Q: What does GGA-PBEsol give for a (100)-oriented BiSn surface (I-4m2, tetragonal) (12.4 Å film)?
A: The specific surface energy is 0.32 J m⁻².

Q: What does SevenNet-0 (machine-learned potential) give for the (10-10) surface of merenskyite (PdTe2) (7.1 Å film)?
A: The specific surface energy is 0.13 J m⁻².

Q: What does GGA-PBEsol give for a (001)-oriented Bi2Ca surface (Cmcm, orthorhombic) (11.3 Å film)?
A: The specific surface energy is 0.64 J m⁻².

Q: What does PET-MAD-S 1.6 (machine-learned potential) give for a (010)-oriented TaW surface (Cmmm, orthorhombic) (11.5 Å film)?
A: The specific surface energy is 2.91 J m⁻².

Task: estimate the GGA-PBEsol result for a (111)-oriented alpha′-Ag3In surface (Pm-3m, cubic) (7.2 Å film).
Answer: specific surface energy 0.83 J m⁻²

Q: What does PET-OMAD-S+D3(BJ) (machine-learned potential) give for the (100) surface of InGaP2 (Pmn21) (6.1 Å film)?
A: The specific surface energy is 0.98 J m⁻².

Q: What does optB88-vdW give for a (101)-oriented AuTl2 surface (I4/mcm, tetragonal) (4.5 Å film) (remark: doubtful: it includes the strain energy of another functional's geometry)?
A: The specific surface energy is 0.57 J m⁻².

Task: estimate the MACE-MPA-0+D3(BJ) (machine-learned potential) result for a (010)-oriented LuN3Sc2 surface (Immm, orthorhombic) (9.2 Å film).
Answer: specific surface energy 1.79 J m⁻²

Q: What does GGA-PBE give for a (11-20)-oriented CdP2Sn surface (R3m, rhombohedral) (6.3 Å film)?
A: The specific surface energy is 0.51 J m⁻².

Q: What does DFT-LDA give for a (001)-oriented CuInNa2P2 surface (P-4m2, tetragonal) (21.3 Å film) (remark: doubtful: it includes the strain energy of another functional's geometry)?
A: The specific surface energy is 0.33 J m⁻².

Q: What does GGA-PBE give for a (11-20)-oriented ordered AlP0.5As0.5 surface (P3m1, trigonal) (9.9 Å film)?
A: The specific surface energy is 0.70 J m⁻².

Q: What does DFT-LDA give for a (100)-oriented Ga2Zr3 surface (P4/mbm, tetragonal) (7.3 Å film) (remark: doubtful: it includes the strain energy of another functional's geometry)?
A: The specific surface energy is 2.30 J m⁻².

Q: What does GGA-PBE give for the (11-20) surface of AlB2P3 (P3m1) (6.8 Å film)?
A: The specific surface energy is 0.86 J m⁻².

Q: What does r2SCAN meta-GGA give for a (110)-oriented GeSiTi surface (F222, orthorhombic) (4.2 Å film) (remark: doubtful: it includes the strain energy of another functional's geometry)?
A: The specific surface energy is 1.73 J m⁻².

Q: What does PET-OMAD-S (machine-learned potential) give for a (001)-oriented Au2Sc surface (I4/mmm, tetragonal) (8.8 Å film)?
A: The specific surface energy is 1.56 J m⁻².

Q: What does PET-OMAD-S (machine-learned potential) give for a (11-20)-oriented AlInNSb surface (R3m, rhombohedral) (3.9 Å film)?
A: The specific surface energy is 0.32 J m⁻².